Cu (copper) (No. 225), (111) cleavage through a layer of interstitial H, 2.01 H per nm² or 1 per 9 primitive cells of the plane, neutral cell, cut between atomic planes 2.06 Å apart / r²SCAN / segregation energy per H atom from the bulk to the relaxed fracture surface (negative for an embrittler): -0.77 eV / relative shift of the relaxed separation work from the pure-crystal value: -7.9 %